We ran r²SCAN on the fcc Cu Σ13 (431)[-111] symmetric tilt grain boundary containing Ti (one Cu atom replaced by solute per 0.98 nm² of GB, 2.4 Å from the boundary plane) (remark: this method missed its lab check) and found that its segregation energy from a substitutional site in bulk Cu (negative if bound) is -0.21 eV.